Computed values

olivine-type Mg2SiS4 (space group Pnma) was studied in r2SCAN, where its ε_∞ (r2SCAN) equals 4.61.
Ir3NiSi2 (space group P2_1/m) was studied in r2SCAN, where its formation enthalpy equals -0.52 eV atom⁻¹.
NbTi2N2 (space group I4/mmm) was studied in r2SCAN, where its volume per atom equals 11.5 Å³/atom.
AlFrHBr3 (space group P2_1/c) was studied in HSE06+D3, where its volume per atom equals 31.6 Å³/atom.